- gaseous InH(NH2)2⁺, doublet, cation of: diamidohydridoindium: ωB97X-D3(BJ) zero-point energy 1.488 eV, lowest harmonic wavenumber 13 cm-1, highest harmonic wavenumber 3720 cm-1
- a-InGaZnO (In:Ga:Zn = 1:1:4), O atom (neighbours Zn at 1.92 Å (which has 4 O), Zn at 2.00 Å (4 O), Zn at 2.01 Å (4 O), Zn at 2.05 Å (4 O); 2.42 Å from the defect) at an O vacancy (charge +2; the missing O was bonded to 1 Ga and 3 Zn; nearest metals Zn at 2.2 Å, Zn at 2.4 Å, Ga at 2.4 Å, Zn at 2.6 Å and Ga at 3.1 Å): DFT (r2SCAN) (remark: not checked against measurements; a learned potential made the glass; without the cell's charged background, about 0.2 eV higher per unit of positive charge; with the core hole its sign may differ) initial-state O 1s binding-energy shift (relative to its element's mean in the defect-free film) 0.64 eV, initial-state O 1s binding-energy shift (relative to the same atom without the defect) 0.56 eV
- wurtzite GaN, Zr-for-Ga substitution: DFT (r2SCAN) distance from the Zr atom to its nearest neighbour, N (charge +1) 2.05 Å, displacement of the Zr atom from the lattice site (charge +1) 0.04 Å
- amorphous In-Ga-Zn oxide (In:Ga:Zn = 10:1:1), O atom (neighbours In at 2.11 Å (which has 5 O), In at 2.23 Å (6 O), In at 2.25 Å (5 O), In at 2.42 Å (5 O); 2.62 Å from the defect) at an O vacancy (charge 0; the missing O was bonded to 3 In; nearest metals In at 1.8 Å, In at 1.8 Å, In at 3.0 Å, In at 3.2 Å and In at 3.5 Å): HSE06 on r2SCAN geometries (remark: such values missed their lab check; a learned potential made the glass) quadrupole coupling C_Q of ¹⁷O 3.91 MHz, field-gradient asymmetry η 0.20
- rutile GeO2 (P4_2/mnm), H interstitial paired with a N-for-O substitution, charge +1, spin 1/2, about Cs symmetry, nucleus: Ge with 5 O at 1.82 to 2.05 Å and 1 N at 1.90 Å, 1.9 Å from the atom with the most spin, mean of 2 alike: hybrid DFT (HSE06) (remark: the isotropic part lacks core polarization) isotropic ⁷³Ge hyperfine coupling a 21.5 MHz, axial ⁷³Ge hyperfine coupling b (A∥ = a + 2b) 0.48 MHz
- aqueous reaction of HF with B(OH)F-OSi(OH)3 (a model cluster for borosilicate glass) that breaks the B–O bond, associative pathway, 3 additional explicit waters, etchant concentration 1 mol/L: LC-ωPBE-D3(BJ)/SMD//B3LYP-D4 (remark: this method missed its lab check; the change with temperature is unreliable) log10 of the Eyring rate per bond in s⁻¹ (80 °C, 1 mol/L of etchant) 4.8
- O–Ge pair (neutral atoms, isolated), lowest electronic state found, relative to the separated-atom limit: scalar-relativistic Hartree-Fock (remark: not checked against measurements) interaction energy (0.15 Å apart) 8668.1 eV, interaction energy (0.2 Å apart) 4936.6 eV, interaction energy (0.25 Å apart) 3124.9 eV, interaction energy (0.3 Å apart) 2120.2 eV, interaction energy (0.35 Å apart) 1435.0 eV, interaction energy (0.4 Å apart) 991.5 eV
- the gas-phase dissociative ionization e⁻ + GeH2(NMe3) → GeH2 + NMe3⁺ + 2 e⁻: B2GP-PLYP-D3(BJ)//ωB97X-D3(BJ) (remark: not checked against measurements) thermochemical threshold energy at 0 K 8.96 eV